| Compound | Space group | System | measured | Method | Remark | Result |
|---|---|---|---|---|---|---|
| BiVO$_{3}$ | P4mm | - | - | DFT-LDA | - | net magnetic moment 0.36 μB/atom |
| K4ZrCO6 | C2 | on the lattice of K4TiCO6 | - | DFT (PBEsol) | - | mean distance to the nearest neighbour 1.917 Å; mean distance from the Zr site to its 3 nearest neighbours 1.937 Å |
| ordered Hf$_{0.5}$Zr$_{0.25}$Ti$_{0.25}$O$_{2}$ | Cm | 8 GPa | - | PET-OMat-S (machine-learned potential) | - | volume 13.1 Å³/atom |
| ordered NiGe$_{0.5}$Si$_{0.5}$ | Pmn2$_{1}$ | - | - | MACE-MPA-0 (machine-learned potential) | - | volume 12.8 Å³/atom |
| rutile SnO2 | P42/mnm | +1.5% biaxial strain in the (110) plane, other dimensions held | - | rigid-ion Morse (force field) | - | lowest optical phonon at the zone centre (negative if imaginary) 167.2 cm⁻¹ |
| cubic SrTiO$_{3}$ | - | - | formation enthalpy = -1680.7 kJ/mol, or -3.4839 eV/atom (298 K) | DFT-LDA | - | formation energy -3.60 eV/atom |
| ZrWTi$_{2}$C$_{4}$ | R-3m | (0001) biaxial strain, ε$_{∥}$ = +3%, ε$_{⊥}$ = 0 | - | r2SCAN meta-GGA | - | density of states within about 0.2 eV of the Fermi level 0.278 states/eV per atom; energy relative to the unstrained cell 38.36 meV/atom; mean in-plane stress, positive in tension 17.98 GPa |
| zinc-blende InP | - | - | hole mass = 0.6 m_e (300 K) | DFT (PBE) | - | hole mass (harmonic mean over directions) 0.090 m_e |
| NiAgAl$_{3}$ | P3m1 | +1.2% biaxial strain parallel to (0001) | - | EAM (force field) | doubtful: it relaxed to a cell whose proportions differ from the given one's by over 8% | energy relative to the unstrained cell 0.687 meV/atom; mean in-plane stress, positive in tension 0.497 GPa |
| TeMoO$_{6}$ | P4/mbm | - | - | DFT (PBEsol) | - | formation energy -1.42 eV/atom |
| OsRuAs$_{4}$ | P2/m | [001] axis strained uniaxially by -1.5% | - | DFT (PBE) | - | lattice constant a 5.507 Å; lattice constant b 3.031 Å; lattice constant c 6.152 Å; density 9.556 g/cm³; mean distance to the nearest neighbour 2.443 Å; shortest distance from As to its first shell of neighbours 2.440 Å |
| Cr$_{2}$NF | R-3m | - | - | MACE-MPA-0 (machine-learned potential) | - | lowest optical phonon at the zone centre (negative if imaginary) -124.7 cm⁻¹ |
| ordered W$_{0.25}$Mo$_{0.75}$O$_{3}$ | Pm | +3% biaxial strain parallel to (001) | - | HSE06@PBE | - | calculated band gap 3.42 eV |
| Pt$_{6}$Si$_{5}$ | P2$_{1}$/m | [010] axis strained uniaxially by -2% | - | r2SCAN meta-GGA | - | longest distance from Pt to its first shell of neighbours 3.017 Å; mean transverse strain 0.680 % |
| InF3 | R-3c | at 15 GPa | - | AM05 | - | lowest optical phonon at the zone centre (negative if imaginary) -33.72 cm⁻¹ |
| MnVO$_{4}$ | Cmmm | (001) biaxial strain, ε$_{∥}$ = +2%, ε$_{⊥}$ = 0 | - | DFT (PBE) | - | mean distance to the nearest neighbour 1.917 Å; shortest distance from V to its first shell of neighbours 1.916 Å; longest distance from V to its first shell of neighbours 1.963 Å |
| LaSnPb$_{2}$ | P4/mmm | - | - | DFT (PBE) | - | lattice constant a 4.922 Å; lattice constant c 4.938 Å; density 9.328 g/cm³; mean distance to the nearest neighbour 3.480 Å |
| As2 F2 Sb1 V1 | P-6m2 | (0001) in-plane biaxial strain of -4.5% | - | PBE+D3(BJ) | - | density of states within about 0.2 eV of the Fermi level 0.438 states/eV per atom; energy relative to the unstrained cell 49.20 meV/atom; mean in-plane stress, positive in tension -10.90 GPa |
| Sr3Ga2O5Cl2 | I4/mmm | - | - | r2SCAN+D3(BJ) | - | hole mass (harmonic mean over directions) 1.494 m_e |
| K$_{2}$FeGe$_{2}$O$_{6}$ | C222$_{1}$ | - | - | r2SCAN meta-GGA | - | net magnetic moment 0.36 μB/atom |
| Nb$_{2}$TiWO$_{8}$ | Cm | - | - | DFT (PBEsol) | - | density 6.065 g/cm³; mean distance to the nearest neighbour 1.918 Å; lattice constant a 12.31 Å; lattice constant b 4.000 Å; lattice constant c 6.375 Å; β of the conventional cell 108.0 ° |
| Ga$_{2}$AlAs$_{2}$Bi | I-4m2 | - | - | r2SCAN meta-GGA | - | calculated band gap 0.00 eV |
| Ni3Zn3GaBi | Amm2 | - | - | DFT (PBEsol) | - | formation energy 0.02 eV/atom |
| LiNbO3-type ZnTiO3 | R3c | +0.5% uniaxial strain along [1-100] | unstrained ZnTiO3 (R-3): band gap = 3.1 eV | optB88-vdW | - | calculated smallest direct gap 2.923 eV |
| WMo$_{2}$S$_{6}$ | P3m1 | - | - | GFN1-xTB (tight binding) | doubtful: it relaxed to a cell whose proportions differ from the given one's by over 8% | hole mass (harmonic mean over directions) 0.771 m_e |
| NbWRh$_{3}$Co$_{3}$ | P-4m2 | - | - | DFT (PBE) | - | density of states within about 0.2 eV of the Fermi level 0.816 states/eV per atom; spin polarisation near the Fermi level 9.73 %; largest spin moment on one atom 0.326 μB |
| ordered PbZr$_{0.5}$Ti$_{0.5}$O$_{3}$ | Pmm2 | - | - | PBE0 | - | calculated smallest direct gap 4.435 eV |
| NbOTe | Pmn2$_{1}$ | 20 GPa | - | DFT (PBE) | - | density of states within about 0.2 eV of the Fermi level 0.529 states/eV per atom |
| ordered Bi$_{2}$S$_{1.5}$Te$_{1.5}$ | C2/m | - | - | PBE+D3(BJ) | - | formation energy -0.30 eV/atom |
| ordered PbSnSe$_{1.5}$S$_{0.5}$ | I4/mmm | 2 GPa | - | PET-OMat-S (machine-learned potential) | - | volume 27.2 Å³/atom |
| ordered In$_{0.4}$Ga$_{0.6}$As | R3m | - | - | r2SCAN+rVV10 | doubtful: it includes the strain energy of another functional's geometry | formation energy -0.36 eV/atom |
| stannite Cu$_{2}$HgGeS$_{4}$ | - | [110] axis strained uniaxially by +1.5% | - | r2SCAN meta-GGA | - | energy relative to the unstrained cell 1.186 meV/atom; uniaxial stress, positive in tension 1.289 GPa |